First-principles data

With PBEsol against the same mixture relaxed again, we obtain for La2NiGaSi2 (lanthanum nickel gallium silicide) (Imm2) (compare: mixture) an energy in PBEsol above the mixture of its competing phases of 36 meV per atom.